1. Ta11Ru intermetallic (C2/m), neutral O_i center, 24-atom cell: HSE density of states within about 0.4 eV of the Fermi energy 0.682 states/eV per atom
2. ordered PbS0.25Se0.5Te0.25 (P2/m), Sb_Te center, 1 in 4: LDA (remark: doubtful) substitution energy E_sub 1.05 eV
3. In2ZrI6 (R-3), sheet, 1 layer: r²SCAN calculated energy gap 1.56 eV
4. MgRu2Al3 (P4/mmm): SevenNet-l3i5 (machine-learned potential) minimum optical phonon frequency ω_min at the Γ point (imaginary modes negative) 85.03 cm⁻¹